triclinic TmWO4Cl (P-1)
functional: r²SCAN
number of electrons in occupied 5d states per Tm atom: 1.1
normalized first moment of the occupied Tm 5d projected density of states about the VBM: -3.24 eV
number of electrons in occupied 5d states per W atom: 3.1
normalized first moment of the occupied W 5d projected density of states about the VBM: -4.47 eV
number of electrons in occupied 2p states per O atom: 4.8
normalized first moment of the occupied O 2p projected density of states about the VBM: -2.93 eV

triclinic C9H12O8Zn (P-1)
functional: r2SCAN+rVV10
number of electrons in occupied 2p states per O atom: 4.8
normalized first moment of the occupied O 2p projected density of states about the VBM: -4.22 eV

tetragonal BaPdGe3 (I4mm)
functional: r²SCAN
number of electrons in occupied 4p states per Ge atom: 2.8
occupied Ge 4p band centre relative to E_F: -3.07 eV

hexagonal Ti6GeTe2 (P-62m)
functional: r²SCAN
number of electrons in occupied 5s states per Te atom: 1.6
occupied Te 5s band centre relative to E_F: -13.34 eV
number of electrons in occupied 5p states per Te atom: 4.4
occupied Te 5p band centre relative to E_F: -5.24 eV

monoclinic Sc5SbSe5 (C2/m)
functional: r²SCAN
number of electrons in occupied 4p states per Se atom: 4.8
occupied Se 4p band centre relative to E_F: -4.26 eV

Ca5Ag3 (I4/mcm)
functional: r²SCAN
number of electrons in occupied 4d states per Ag atom: 9.9
occupied Ag 4d band centre relative to E_F: -5.03 eV

rhombohedral Mn6TaO12 (R-3)
functional: r2SCAN+U
number of electrons in occupied 3d states per Mn atom: 4.9
occupied Mn 3d band centre relative to E_F: -4.03 eV
number of electrons in occupied 5d states per Ta atom: 2.3
occupied Ta 5d band centre relative to E_F: -4.90 eV
number of electrons in occupied 2p states per O atom: 5.0
occupied O 2p band centre relative to E_F: -3.79 eV

TaV2Sn (P4/mmm)
functional: r²SCAN
number of electrons in occupied 5d states per Ta atom: 4.1
occupied Ta 5d band centre relative to E_F: -2.30 eV
number of electrons in occupied 3d states per V atom: 3.9
occupied V 3d band centre relative to E_F: -1.87 eV
number of electrons in occupied 5s states per Sn atom: 1.4
occupied Sn 5s band centre relative to E_F: -8.41 eV

trigonal Pa2NpO6 (P-3m1)
functional: r2SCAN+U
number of electrons in occupied 6d states per Pa atom: 1.4
occupied Pa 6d band centre relative to E_F: -6.74 eV
number of electrons in occupied 5f states per Pa atom: 1.6
occupied Pa 5f band centre relative to E_F: -3.75 eV
number of electrons in occupied 6d states per Np atom: 1.1
occupied Np 6d band centre relative to E_F: -6.00 eV

tetragonal Cs2PaSI5 (I4mm)
functional: r2SCAN+rVV10
number of electrons in occupied 5p states per Cs atom: 6.0
normalized first moment of the occupied Cs 5p projected density of states about the VBM: -7.54 eV
number of electrons in occupied 6d states per Pa atom: 2.9
number of electrons in occupied 5f states per Pa atom: 1.7
normalized first moment of the occupied Pa 5f projected density of states about the VBM: -0.84 eV
number of electrons in occupied 3p states per S atom: 4.4

trigonal Sn3As2S6 (P-3)
functional: r2SCAN+rVV10
number of electrons in occupied 3p states per S atom: 4.5
normalized first moment of the occupied S 3p projected density of states about the VBM: -4.06 eV

monoclinic Hf4Mo2C3As3 (C2/c)
functional: r²SCAN
number of electrons in occupied 5d states per Hf atom: 3.0
number of electrons in occupied 4d states per Mo atom: 5.1
occupied Mo 4d band centre relative to E_F: -3.35 eV
number of electrons in occupied 2p states per C atom: 3.3
occupied C 2p band centre relative to E_F: -4.25 eV
number of electrons in occupied 4s states per As atom: 1.5